DFT results

InAl3N4 [Cm]; DFT-HSE06; computed band gap 3.5 eV
CeCs2Ge3O9 [#176]; DFT-HSE06; computed band gap 4.3 eV
PaBiCs2O6 [#225]; DFT-HSE06; computed band gap 2.2 eV
MgAs2Se4 [#12]; DFT-HSE06; computed band gap 1.3 eV
Cs2KNpO4 [P2/m]; DFT-HSE06; computed band gap 2.9 eV
SnZn2Rh4Hf [#123]; DFT-HSE06; computed band gap 0.0 eV
Ba2PtInO6 [R-3m]; DFT-r2SCAN; computed band gap 0.0 eV
C10H12Cl4MnN2 [#2]; DFT-HSE06; computed band gap 3.6 eV
Li4MnB2O6 [#58]; DFT-HSE06; computed band gap 4.9 eV
YGdSe2F2 [#99]; DFT-HSE06; computed band gap 1.8 eV
Nb3Ti2Ge3 [#63]; DFT-r2SCAN; computed band gap 0.0 eV
NpAuCsTe3 [#63]; DFT-HSE06; computed band gap 1.1 eV